YInS3 (space group Cmc21)
functional: HSE06+D3
formation energy from the elements: -1.52 eV per atom

SrS (space group Pm-3m)
functional: r²SCAN
formation energy from the elements: -2.17 eV per atom
expt.: SrS (Fm-3m): formation enthalpy -452.3 kJ/mol (298 K)

strontium nitride chloride (space group R-3m)
functional: HSE06+D3
formation energy from the elements: -1.68 eV per atom

La2SnO (space group P4/nmm)
functional: HSE
formation energy from the elements: -1.88 eV per atom

RaTi5O11 (space group P21/c)
functional: r2SCANh
formation energy from the elements: -3.39 eV per atom

Li2MnCrO4 (space group C2/m)
functional: r²SCAN
formation energy from the elements: -2.29 eV per atom

Tl2SrSe2 (space group P-3m1)
functional: r²SCAN
formation energy from the elements: -1.21 eV per atom

LiTiPd6 (space group Fm-3m)
functional: r²SCAN
formation energy from the elements: -0.44 eV per atom

η-W4Co2C
functional: r²SCAN
formation energy from the elements: 0.00 eV per atom

Cd5TeS4 (space group I-4)
functional: HSE
formation energy from the elements: -0.72 eV per atom

Co2Al2Ge (space group P-3m1)
functional: r²SCAN
formation energy from the elements: -0.31 eV per atom

VIr2 (space group I41/amd)
functional: r²SCAN
formation energy from the elements: -0.54 eV per atom

Dy3GaS6 (space group Cmc21)
functional: r2SCAN+rVV10
formation energy from the elements: -2.04 eV per atom

Ba3TmRu2O9 (space group P63/mmc)
functional: r²SCAN
formation energy from the elements: -2.55 eV per atom

Y2Fe2Ni15 (space group R-3m)
functional: r²SCAN
formation energy from the elements: -0.19 eV per atom

half-Heusler YNiBi
functional: r2SCAN+rVV10
formation energy from the elements: -0.77 eV per atom

Li2Ni12P7 (space group P-6)
functional: r2SCAN+rVV10
formation energy from the elements: -0.61 eV per atom

SmNiGa (space group P-62m)
functional: r²SCAN
formation energy from the elements: -0.60 eV per atom

Ba2SbBr (space group R-3m)
functional: r2SCAN+rVV10
formation energy from the elements: -1.79 eV per atom

AgBiOSe (space group P4/nmm)
functional: r²SCAN
formation energy from the elements: -0.71 eV per atom

Li3PaO4 (space group I4/mmm)
functional: HSE
formation energy from the elements: -2.81 eV per atom

Li2Ga2SiS6 (space group Fdd2)
functional: r2SCAN+rVV10
formation energy from the elements: -1.04 eV per atom

ordered BeSe0.75S0.25 (space group P-4m2)
functional: r2SCAN+rVV10
formation energy from the elements: -1.01 eV per atom

Mg4In3 (space group Immm)
functional: r²SCAN
formation energy from the elements: -0.12 eV per atom